DFT results

## Hf2IrRhAs2 (space group P-4m2)
DFT-r2SCAN results
Debye temperature derived from elastic moduli: 292.2 K

## TiIrRhGa (space group I-4m2), W substituting for Ti, 1 in 8
DFT-HSE06 results
electronic DOS in a window of about ±0.4 eV centered on the Fermi energy: 0.246 states/eV per atom

## Al2Ga3NP4, thin (010)-oriented layer, ca. 8 Å thick, in the ordered crystal's own setting
DFT-HSE06 results
calculated band gap: 2.26 eV

## Ca3SrS2Cl4 (space group Pm)
rVV10 results
heat of formation: -2.52 eV per atom

## intermetallic ZrNi2In5(100) surface (space group I4/mmm), 8.6 Å thick
DFT-HSE06 results
calculated band gap: 0.00 eV

## intermetallic Ti2CoAl (space group I4/mmm), neutral antisite Ti on the Co sublattice (Ti_{Co}), calculated in a cell of 32 atoms
DFT-r2SCAN results
remark: doubtful: the cells may be in different spin or electronic states, so their differences needn't come from the stated change
electronic DOS in a window of about ±0.4 eV centered on the Fermi energy: 0.798 states/eV per atom
spin polarization around the Fermi energy: 10.77 %
M_tot per cell: 7.534 μ_B

## SnHgAg2Se2Te2 (space group Fmm2), substitutional Cd impurity at the Hg site (Cd_{Hg}), 1 out of 4
DFT-PBEsol results
electronic DOS in a window of about ±0.4 eV centered on the Fermi energy: 0.164 states/eV per atom

## MoTiSi3C5 (space group P3m1), substitutional Nb impurity at the Ti site (Nb_{Ti}), 1 out of 4
r2SCAN+SOC results
electronic DOS in a window of about ±0.4 eV centered on the Fermi energy: 0.346 states/eV per atom

## MnCo4Ge6 (space group I-42m), Sn substituting for Ge (4-fold site), 1 in 18
DFT-r2SCAN results
electronic DOS in a window of about ±0.4 eV centered on the Fermi energy: 0.343 states/eV per atom
spin polarization around the Fermi energy: -9.89 %
M_tot per cell: 15.01 μ_B
maximum atom-resolved spin moment: 4.405 μ_B

## RbHg2InTe4 (rubidium mercury indium telluride) (space group I222)
mTASK results
electron effective mass m*: 0.36 m₀

## Mn2Pd4SnSb (manganese palladium tin antimonide) (space group R-3m), substitutional Bi impurity at the Sb site (Bi_{Sb}), 1 out of 4
DFT-r2SCAN results
ΔE_sub: 0.63 eV

## scheelite-type zirconium silicate, substitutional Au impurity at the Zr site (Au_{Zr}), 25% Au doping
DFT-HSE06 results
a-axis lattice constant: 4.713 angstrom
c-axis length: 10.77 angstrom
average distance from the dopant site to its 8 nearest neighbors: 2.291 angstrom
volume change per atom: 2.018 %

## FeAl3La4C4N4 (space group I-42m)
DFT-PBEsol results
electronic DOS in a window of about ±0.4 eV centered on the Fermi energy: 0.349 states/eV per atom
spin polarization around the Fermi energy: -39.91 %
maximum atom-resolved spin moment: 1.435 μ_B

## intermetallic NiAg2Cu4 (space group R3m)
EAM (force field) results
volume: 13.6 Å³ per atom

## AuAsTe4(010) surface (space group C2/m), 8.4 Å thick
r2SCAN+SOC results
electronic DOS in a window of about ±0.2 eV centered on the Fermi energy: 0.427 states/eV per atom

## Mo3TiS5Se3 (space group Cm), substitutional In impurity at the Mo site (In_{Mo}) (site 3 of 3), 1 out of 6
r2SCAN+D3(BJ) results
electronic DOS in a window of about ±0.4 eV centered on the Fermi energy: 0.305 states/eV per atom